Calculated properties

Compound  Method  Remark  Adsorption energy from the free atom, once it has entered or rearranged the surface [eV]
a single Rh adatom at a close-packed step of Ag(100)  r2SCAN+rVV10  this method missed its lab check on metal adatoms; one such structure, met by chance  -4.231